Computed values

r²SCAN+rVV10 run on bare β-Si3N4 (0001) surface, surface N atom (bonded to 2 Si, and to Ga of the adsorbate; 0.2 Å below the adsorbate-free surface's top heavy atom) beside intact adsorbed GaEt3, adsorbed at an areal density of 0.67/nm² (remark: the surface is metastable, as it has a lower form; partly dissociated, with a bond stretched by over 18%; at best metastable, as a reacted form is lower) finished: shortest N–Si bond length = 1.66 Å, length of the longest nitrogen–silicon bond = 1.75 Å, bond length between surface N and adsorbate Ga = 1.93 Å